DFT results

Calculations on monoclinic NaCH2ON5·2H2O (C2/c, no. 15) with DFT-r2SCAN yield a formation energy from the elements of -0.50 eV per atom.
With DFT-r2SCAN, we obtain for LiNbN2 (R-3m) a mean atomic volume of 10.4 Å^3/atom.